{"compound": "hydroxylated α-Al2O3(0001) surface (15.3 bridging OH nm⁻²)", "system": "reaction O-AlEt2* + H2O2 → O-AlEt(OEt)* + H2O (oxidant's insertion; following O-H* + AlEt3 → O-AlEt2* + C2H6; the grafted Al is bonded to one O and one OH of the surface), lateral cell area of 1.37 nm²", "method": "r²SCAN+rVV10", "transition-state interatomic distance of the Al–O bond made in the reaction [Å]": 2.01, "transition-state interatomic distance of the C–O bond made in the reaction [Å]": 2.51, "transition-state interatomic distance of the H–O bond made in the reaction [Å]": 1.99, "d(Al–C) at the TS (bond cleaved) [Å]": 2.11, "TS bond length of the O–O bond that is cleaved [Å]": 1.63, "d(O–H) at the TS (bond cleaved) [Å]": 0.97}